Within GGA-PBEsol, Pb₅SnS₅Se (P3m1) is found to have a V/N of 26 Å³/atom. SbGa3Se4Te2 (Cm) (-0.8% uniaxial strain along [100]) was studied in GW (G0W0@PBEsol), where its calculated electronic band gap equals 1.4 eV. V₂W₂Mo₃ (C2/m) was studied in GGA-PBEsol, where its V/N equals 15 Å³/atom. BeCd4Te5 (I-4) was studied in GGA-PBEsol (remark: without LO-TO splitting), where its highest phonon wavenumber at q = 0 (without LO–TO splitting) equals 425 cm-1.